When the gas-phase ion-pair formation e⁻ + HOCH2CH2OH → CH2OH⁺ + CH2OH⁻ + e⁻ (parent molecule: ethylene glycol) is calculated with PBE0-D3(BJ)//ωB97X-D3(BJ) (remark: not checked against measurements), the thermodynamic threshold energy at 0 K is 11.49 eV.
We ran r²SCAN-D4//ωB97X-D3(BJ) on the gas-phase dissociative electron attachment e⁻ + Ag(PF3) → Ag⁻ + PF3 (remark: not checked against measurements) and found that its thermodynamic threshold energy at 0 K is -0.97 eV.
When the gas-phase dissociative ionization e⁻ + SnBr → Sn + Br⁺ + 2 e⁻ is calculated with r²SCAN-D4//ωB97X-D3(BJ) (remark: not checked against measurements; an atom's spin-orbit lowering may be too small), the thermodynamic threshold energy at 0 K is 15.29 eV.
We ran r²SCAN-D4//ωB97X-D3(BJ) on dissociative ionization of gaseous Rh(C$_2$H$_4$)(CO) to Rh(C$_2$H$_4$)⁺ + CO + 2e⁻ by electron impact (remark: not checked against measurements) and found that its thermodynamic threshold energy at 0 K is 9.29 eV.